According to LDA, the (11-20) surface of AgCrSeTe (R3m) (7.5 Å film) has a mean nearest-neighbour distance of 2.506 angstrom, a height difference between the highest and lowest nuclei in the film of 5.890 angstrom and a shortest interatomic contact of 2.375 angstrom.